Calculated properties

When a C atom (bonded to 3 C and Ru) of intact adsorbed Ru(EtCp)2 on bare m-HfO$_2$(001) surface (coverage = 0.95/nm2) is calculated with PBEsol ΔSCF on r²SCAN+rVV10 geometries (remark: not checked against measurements; the surface is metastable, as it has a lower form; partly dissociated, with a bond stretched by over 18%; a bond of the surface opens), the core-level C 1s binding-energy shift (relative to C bonded to 3 C and Ru in gaseous Ru(EtCp)2) is 0.62 eV.
When a C atom (in a molecule with no bond to the surface; bonded to H and 2 C; one of 3 alike) of intact adsorbed pyridine on low-cristobalite SiO$_2$ (101) facet carrying trimethylsilyloxy groups at 2.4/nm² and OH at 2.4/nm² (coverage = 0.61/nm2) is calculated with r²SCAN ΔSCF on r²SCAN+rVV10 geometries (remark: not checked against measurements; one of several forms of this termination), the core-level C 1s binding-energy shift (relative to C bonded to H and 2 C in gaseous pyridine, a mean over 3 such atoms) is -0.33 eV, the initial-state part of the C 1s shift (relative to C bonded to H and 2 C in gaseous pyridine, a mean over 3 such atoms) is 0.52 eV and the final-state (screening) part of the C 1s shift (relative to C bonded to H and 2 C in gaseous pyridine, a mean over 3 such atoms) is -0.85 eV.
When a C atom (in a molecule with no bond to the surface; bonded to 3 H and Al; one of 3 alike) of intact adsorbed Al2Me6 on surface-hydroxylated (0001) α-Al$_2$O$_3$ (areal density of bridging OH = 15.3 nm⁻²) (coverage = 0.73/nm2) is calculated with HSE06 ΔSCF on r²SCAN+rVV10 geometries (remark: not checked against measurements; partly dissociated, with a bond stretched by over 18%), the core-level C 1s binding-energy shift (relative to C bonded to 3 H and Al in gaseous Al2Me6) is -1.83 eV.
When a C atom (bonded to 2 H, C and Al; C-C 1.53 Å, C-Al 2.01 Å) of intact adsorbed AlEt3 on hydroxylated m-ZrO$_2$(-111) at a bridging OH coverage of 4.5 nm⁻² (coverage = 0.75/nm2) is calculated with PBEsol ΔSCF on r²SCAN+rVV10 geometries (remark: not checked against measurements; a bond of the surface opens), the core-level C 1s binding-energy shift (relative to C bonded to 2 H, C and Al in gaseous AlEt3) is -1.66 eV.
We ran PBEsol ΔSCF on r²SCAN+rVV10 geometries on a C atom (bonded to H and 2 C, and to Si of the surface) of intact adsorbed hexafluoroacetylacetone (enol) on bare (0001)-oriented β-Si$_3$N$_4$ surface (coverage = 0.67/nm2) (remark: not checked against measurements; the surface is metastable, as it has a lower form; at best metastable, as a reacted form is lower) and found that its core-level C 1s binding-energy shift (relative to C bonded to H and 2 C in gaseous Hhfac) is -0.93 eV.